DFT results

| Crystal | Symmetry | Case | Functional | Remark | Result | measured |
|---|---|---|---|---|---|---|
| InN2Sc | P3m1, no. 156 | at a pressure of 4 GPa | DFT-r2SCAN | - | average volume per atom 14.6 Å3/atom | - |
| BeMg3SeS3 | Cm | - | PET-OMat-S (machine-learned potential) | - | elastic Debye temperature θD 361.6 K | - |
| Br4CsInRb2 | P2/m, no. 10 | - | DFT-r2SCAN | without LO-TO splitting | highest phonon wavenumber at q = 0 (without LO–TO splitting) 101 cm^-1 | - |
| In3BP4 | P-4m2 | - | TM | doubtful: the gap is so narrow that the bands may be inverted | me* 0.27 m₀ | - |
| LaSSeTl | P-6m2, no. 187 | with the lattice vectors of YTlSSe | DFT-r2SCAN | - | total (electronic + ionic) dielectric constant 18.5 | - |
| MgNi2P2Y | P-3m1, no. 164 | - | DFT-PBEsol | - | compression modulus 106 GPa | - |
| LaAsO3 | R3m | - | r2SCAN+D3(BJ)-ATM | - | me* 1.03 m₀ | - |
| AuGeAs2 | C2/m | -0.75% biaxial strain in the (010) plane | DFT (LDA) | - | electronic DOS in a window of about ±0.2 eV centered on the Fermi energy 0.323 states/eV per atom; mean Fermi velocity ⟨vF⟩ 9.112 10⁵ m/s | - |
| La2Pt | I4/mcm, no. 140 | - | DFT-r2SCAN | - | bulk resistivity at room temperature 76.2 μΩ·cm | - |
| Bi2CdK2Sn | P3m1, no. 156 | - | DFT-PBEsol | - | average volume per atom 39.4 Å3/atom | - |
| AuP2Zr6 | P-62m, no. 189 | - | DFT-HSE06 | - | theoretical Eg 0.00 eV | - |
| SrAuIn2Ge | I4mm | +1% uniaxial strain along [110] | DFT-HSE06 | - | theoretical Eg 0.00 eV | - |
| CuTi2W | P4/mmm, no. 123 | - | vdW-DF-C09 | - | heat of formation -0.08 eV per atom | - |
| 2H-Si | - | (11-20) in-plane biaxial strain of -2% | SCC-DFTB (tight binding) | - | wavenumber of the lowest-lying optical phonon at the Brillouin zone centre (negative if imaginary) 117.9 cm^-1 | - |
| Zr2Ti3Al | R-3m | - | DFT-r2SCAN | - | heat of formation -0.09 eV per atom | - |
| ScNbO4 | C2/c | - | optPBE-vdW | - | compression modulus 153 GPa | - |
| PtTa | P4/nmm, no. 129 | - | DFT (LDA) | - | heat of formation -0.62 eV per atom | - |
| N4Ta2VZr | P4mm, no. 99 | - | MACE-MPA-0 (machine-learned potential) | not the ground state; without LO-TO splitting | highest phonon wavenumber at q = 0 (without LO–TO splitting) 537 cm^-1 | - |
| HI2La | R3m, no. 160 | - | PBEsol+D3 | - | average volume per atom 28.1 Å3/atom | - |
| PdTa | P4/nmm, no. 129 | (001) in-plane biaxial strain of +1.5% | DFT-PBEsol | - | average volume per atom 16.3 Å3/atom | - |
| wurtzite GaN | P63mc | +3% biaxial strain in the (10-10) plane | DFT-r2SCAN | - | wavenumber of the lowest-lying optical phonon at the Brillouin zone centre (negative if imaginary) 141.1 cm^-1; relative permittivity εr (electronic contribution, averaged over directions) 5.680; orientationally averaged refractive index in the long-wavelength limit 2.383 | unstrained GaN (hexagonal, P63mc): electronic permittivity = 5.35 (298 K), refractive index = 2.33 (at 1240 nm, at 1 eV) |
| CuLa2LiO2S2 | P-4m2, no. 115 | - | r2SCAN+D4 | without LO-TO splitting | highest phonon wavenumber at q = 0 (without LO–TO splitting) 490 cm^-1 | - |
| GeIn4S2Sn | I-4, no. 82 | - | TPSS | - | heat of formation -0.17 eV per atom | - |
| GaTe3Y | Cmc2_1, no. 36 | - | rVV10 | - | wavenumber of the lowest-lying optical phonon at the Brillouin zone centre (negative if imaginary) 25.43 cm^-1 | - |